Crystal & Symmetry & Case & Theory & Remark & Result \\
\hline
MnFeNi2 & Pmmm & (110) surface, 8.1 Å film & r2SCAN & not the ground state & vacuum work function 4.7 eV \\
TaAu & - & (101) film, about 12 Å thick ({111} on the underlying cubic axes), with Zr for the outermost Ta & HSE06 & - & calculated energy gap 0.0 eV \\